{"compound": "LiAg7", "space_group": "Fm-3m, No. 225", "method": "PBEsol", "V/N [Å³/atom]": 16.4}